{"compound": "(310) Hg2BeTe3 surface", "space_group": "Cmc2_1", "method": "r2SCAN+rVV10", "surface energy γ [J/m^2]": 0.3}
{"compound": "(041) Y3PdO surface", "space_group": "Cmcm", "method": "r2SCAN", "surface energy γ [J/m^2]": 1.1}